YAlGeO5 (#55)
functional: r²SCAN with independent particles and HSE06's gap, at long wavelengths
independent-particle birefringence Δn in the long-wavelength limit: 0.044
n(0) (IPA): 1.85

Zr5N2 (#12)
functional: DFT-r2SCAN
electrical resistivity of a square nanowire 8 nm wide at 300 K (r2SCAN): 158.3 micro-ohm cm

chromium tantalate (CrTaO4) (#109)
functional: DFT-r2SCAN
formation energy: -2.85 eV per atom

Y5Al3 (#193)
functional: DFT-r2SCAN
remark: the magnetic order is undecided
net magnetization: 0.13 μ_B/atom

Ba3PbCl4F4 (#99)
functional: rev-vdW-DF2
cell volume per atom: 22.4 Å^3/atom

Cu2In2SeS3 (C2)
functional: DFT-r2SCAN
cell volume per atom: 22.0 Å^3/atom

hexagonal Pd2Ge (P-62m), (30-32) surface
functional: DFT-r2SCAN
work function: 4.65 eV

scheelite-type PbWO4 (I41/a)
functional: r²SCAN+rVV10
theoretical density: 8.52 g/cm^3
decomposition energy (negative if stable): -74 meV/atom
atomisation energy per atom: 5.92 eV per atom
lab value: density 8.24 g/cm³